{"compound": "Mo(110) (clean surface)", "system": "full inhibitor layer of pentanenitrile (bound by BuCN → C5H8N* + ½ H2), 1.54 nm² cell, 2.6 molecules per nm²", "method": "r2SCAN+rVV10", "diameter of the widest opening once the most weakly held molecule is removed [Å]": 4.7, "fraction of the surface covered by the molecules' van der Waals spheres": 0.82, "diameter of the widest opening [Å]": 2.3, "mean height of the molecules' top atoms above the surface [Å]": 4.2}
{"compound": "amorphous Si3N4 with 4.3 F and 4.3 NH per nm²", "system": "full inhibitor layer of butanethiol (bound by BuSH → C4H9S* + H*, opening a bond of the surface), 1.16 nm² cell, 1.7 molecules per nm²", "method": "r2SCAN+rVV10", "remark": "one patch of a glass that a learned potential made; sensitive to the site; the slab has a lower form; this layer may not form", "diameter of the widest opening once the most weakly held molecule is removed [Å]": 7.5, "fraction of the surface covered by the molecules' van der Waals spheres": 0.54, "diameter of the widest opening [Å]": 4.5, "mean height of the molecules' top atoms above the surface [Å]": 4.8}
{"compound": "amorphous SiO2 with 4.1 OH per nm²", "system": "full inhibitor layer of HCOOH (bound by HCOOH + OH* → CHO2* + H2O), 1.45 nm² cell, 4.1 molecules per nm²", "method": "r2SCAN+rVV10", "remark": "one patch of a glass that a learned potential made; the full layer is unfavourable at 200 °C and 100 Pa; the slab has a lower form", "diameter of the widest opening once the most weakly held molecule is removed [Å]": 4.8, "fraction of the surface covered by the molecules' van der Waals spheres": 0.53, "diameter of the widest opening [Å]": 4.7, "mean height of the molecules' top atoms above the surface [Å]": 1.2}
{"compound": "Ru(0001) (clean surface)", "system": "full inhibitor layer of HCOOH (bound by HCOOH → CHO2* + ½ H2), 1.57 nm² cell, 7.6 molecules per nm²", "method": "r2SCAN+rVV10", "diameter of the widest opening once the most weakly held molecule is removed [Å]": 2.2, "fraction of the surface covered by the molecules' van der Waals spheres": 0.96, "diameter of the widest opening [Å]": 1.5, "mean height of the molecules' top atoms above the surface [Å]": 3.7}
{"compound": "Cu(111) (clean surface)", "system": "full inhibitor layer of phenylphosphonic acid (bound by PhPO3H2 → PC6H6O3* + ½ H2), 1.48 nm² cell, 4.7 molecules per nm²", "method": "r2SCAN+rVV10", "diameter of the widest opening once the most weakly held molecule is removed [Å]": 2.3}
{"compound": "W(110) (clean surface)", "system": "full inhibitor layer of p-toluidine (bound by toluidine → C7H8N* + ½ H2), 1.48 nm² cell, 2.0 molecules per nm²", "method": "r2SCAN+rVV10", "diameter of the widest opening once the most weakly held molecule is removed [Å]": 5.7, "fraction of the surface covered by the molecules' van der Waals spheres": 0.89, "diameter of the widest opening [Å]": 1.7, "mean height of the molecules' top atoms above the surface [Å]": 3.0}
{"compound": "amorphous Al2O3 with 7.2 OH per nm²", "system": "full inhibitor layer of pivalic acid (bound by tBuCOOH + OH* → C5H9O2* + H2O), 1.11 nm² cell, 3.6 molecules per nm²", "method": "r2SCAN+rVV10", "remark": "one patch of a glass that a learned potential made; the slab has a lower form", "diameter of the widest opening once the most weakly held molecule is removed [Å]": 4.2, "fraction of the surface covered by the molecules' van der Waals spheres": 0.96, "diameter of the widest opening [Å]": 0.8, "mean height of the molecules' top atoms above the surface [Å]": 3.6}
{"compound": "pristine (100) surface of TiN", "system": "full inhibitor layer of pyridine (bound by pyridine → C5H4N* + ½ H2), 1.78 nm² cell, 4.5 molecules per nm²", "method": "r2SCAN+rVV10", "remark": "its electronic state is in doubt", "diameter of the widest opening once the most weakly held molecule is removed [Å]": 2.1, "fraction of the surface covered by the molecules' van der Waals spheres": 0.89, "diameter of the widest opening [Å]": 1.6, "mean height of the molecules' top atoms above the surface [Å]": 5.4}